Simulation summary

1. PrCrO4 (I41/amd), (110) surface, 5.1 Å film: SOGGA density of electronic states g(E) within roughly 0.2 eV on either side of the Fermi level 1.142 states/eV per atom, spin polarisation near the Fermi level 100 %, maximum spin magnetic moment on a single atom 1.863 μ_B
2. NbW2Mo3 (Cmmm): HISS density of electronic states g(E) within roughly 0.2 eV on either side of the Fermi level 0.336 states/eV per atom
3. Ta₃In (P4/mmm), (110) facet, 9.6 Å thick film: r2SCAN meta-GGA density of electronic states g(E) within roughly 0.2 eV on either side of the Fermi level 0.765 states/eV per atom
4. eta-AuSn4 (Ccce), (100) surface, 13.1 Å film: MVS (remark: doubtful: the k-mesh, or the interpolation on it, may be too coarse) density of electronic states g(E) within roughly 0.2 eV on either side of the Fermi level 0.463 states/eV per atom
5. Pd5Au (C2/m), (010) surface, 12.4 Å film: r2SCAN+SOC (remark: doubtful) density of electronic states g(E) within roughly 0.2 eV on either side of the Fermi level 1.847 states/eV per atom
6. silver iron oxide, (001)-oriented film, approximately 10 Å thick, indexed in the ordered unit cell, with Cu on the outermost Ag sites: optPBE-vdW density of electronic states g(E) within roughly 0.2 eV on either side of the Fermi level 0.499 states/eV per atom, spin polarisation near the Fermi level -76.75 %, maximum spin magnetic moment on a single atom 2.827 μ_B
7. TiVAs (P4/nmm), (100) facet, 5.3 Å thick film: MS0 density of electronic states g(E) within roughly 0.2 eV on either side of the Fermi level 0.750 states/eV per atom
8. La6GaSn2, (10-10) film, about 7 Å thick (on the ordered crystal's own axes): PBEsol+SOC density of electronic states g(E) within roughly 0.2 eV on either side of the Fermi level 1.382 states/eV per atom
9. Cr2Mn, (0001) film, about 12 Å thick ({111} on the underlying cubic axes), with V for the outermost Cr: MS1 density of electronic states g(E) within roughly 0.2 eV on either side of the Fermi level 0.910 states/eV per atom
10. Mg₄Pt₂PdAg (R3̄m), (112̄0) facet, 6.7 Å thick film: HSE06 hybrid DFT (remark: doubtful) density of electronic states g(E) within roughly 0.2 eV on either side of the Fermi level 0.323 states/eV per atom
11. V₅Al₃ (I4̄m2), (100) facet, 5.5 Å thick film: DFT (PBEsol) density of electronic states g(E) within roughly 0.2 eV on either side of the Fermi level 1.138 states/eV per atom
12. PdNiAu₆ (I4/mmm), (100) facet, 4.0 Å thick film: DFT (PBEsol) density of electronic states g(E) within roughly 0.2 eV on either side of the Fermi level 0.922 states/eV per atom, maximum spin magnetic moment on a single atom 0.725 μ_B